Calculated properties

SrIn<sub>2</sub>O<sub>4</sub> (Pnma), uniaxial [001] strain of +2.4%; GGA-PBEsol (remark: without LO-TO splitting); highest phonon wavenumber at q = 0 (without LO–TO splitting) 560 cm-1
GeS<sub>2</sub> (P3<sub>1</sub>21), (0001) biaxial strain, ε = -1.5%; r²SCAN (remark: without LO-TO splitting); highest phonon wavenumber at q = 0 (without LO–TO splitting) 411 cm-1